First-principles data

At the AM05 level, a Co substitutional on Pt in Pt₄Cu₃Al (C2/m) (1/16 substitution) (remark: doubtful: it includes the strain energy of another functional's geometry) shows an energy of substitution of 1.26 eV. According to SG4, a Zn substitutional on Cu in YCu₆O₈Cl (Fm3̄m) (1/12 substitution) has a N(E) within ~0.4 eV of EF of 0.424 states/eV per atom. At the DFT-r2SCAN level, Sr2AsCl (R-3m) shows a heat of formation of -1.97 eV per atom. At the DFT-r2SCAN level, the (112̄0) surface plane of Ti₄SnPN₂ (P6̄m2) (7.8 Å thick layer) shows a N(E) within ~0.2 eV of EF of 0.524 states/eV per atom. At the DFT-PBEsol level, a neutral Ti-site vacancy in TiAl₅ (Cmmm) (36-atom simulation cell, Al-rich chemical potentials) shows a formation energy E_f of 0.22 eV. At the MACE-MPA-0 (machine-learned potential) level, a neutral Cd-site vacancy in MgCdZn₄S₆ (R3) (48-atom cell, μi = μi(pure element)) shows a formation energy E_f of 2.86 eV. At the DFT-HSE06 level, the (010) surface plane of Ca₂CdBi₂ (Cmc2₁) (17.5 Å thick layer) shows a computed electronic band gap of 0.64 eV. At the DFT-HSE06 level, the (112̄0) surface plane of NaLuSe₂ (R3̄m) (8.0 Å thick layer) shows an E_surf of 0.70 J/m². According to DFT-r2SCAN, a Si substitutional on Al in NaMg₂AlS₄ (I4̄2m) (1/8 substitution) has a M_tot per cell of 1 Bohr magnetons and a largest on-site spin moment of 0.258 Bohr magnetons. According to DFT-r2SCAN, a neutral Zn-site vacancy in Pd₅Au₂Zn₂ (C2/m) (36-atom simulation cell) has an average outward movement of the atoms coordinating the defect site of -0.024 Å and a largest atomic shift in the host crystal of 0.088 Å. According to PBEsol+DMFT, Cu₂AgNi₃O₆ (C2/m) has a long-time d-shell moment in the paramagnet (maximum over sites) of 1.476 Bohr magnetons, a largest instantaneous d-shell magnetic moment of 1.700 Bohr magnetons and a quasiparticle mass enhancement of 3.412. According to DFT-PBEsol, the (001) surface plane of EuIn₂Ir₄Ge₄ (I4̄2m) (8.7 Å thick layer) has an E_vac − EF of 4.93 eV.